Simulation summary

A surface Hf atom (bonded to 6 O; 0.8 Å below the adsorbate-free surface's top heavy atom) beside intact adsorbed B2H6 on clean (001) face of HfO2 in the monoclinic phase (surface coverage 0.95 nm⁻²) was studied in PBEsol ΔSCF on r2SCAN+rVV10 geometries (remark: its lab check passed, but had no case like this; the surface is metastable, as it has a lower form; at best metastable, as a reacted form is lower; a bond of the surface opens; less sure for a transition metal in a compound), where its Hf 4f7/2 chemical shift referenced to the substrate's own Hf 4f7/2 line equals -0.14 eV.